First-principles data

We ran HSE06+D3(BJ) on BiSbTe2S (space group P2/m, #10) and found that its energy of mixing from Bi2Te2S and Sb2Te2S in the R-3m structure is 2.738 meV/atom.
We ran r2SCAN+D4 on Bi3SbTe4S2 (space group Pm) (remark: doubtful: it includes the strain energy of another functional's geometry) and found that its energy of mixing from Bi2Te2S and Sb2Te2S in the R-3m structure is 1.866 meV/atom.